Computed values

| compound | functional | remark | migration barrier of the pair of substitutional Nb and a vacancy on Mo sites (along [1-10]) [eV] | migration barrier of the pair of substitutional Nb and a vacancy on Mo sites (along [11-2]) [eV] | migration barrier of the Nb interstitial or interstitialcy (along [1-10]) [eV] | migration barrier of the Nb interstitial or interstitialcy (along [11-2]) [eV] |
|---|---|---|---|---|---|---|
| diffusion of Nb along the Σ3 (111) symmetric tilt grain boundary with a [1-10] tilt axis in bcc Mo | DFT (PBEsol) | the same calculation in r2SCAN missed its lab check | 1.36 | 1.36 | 2.04 | 2.04 |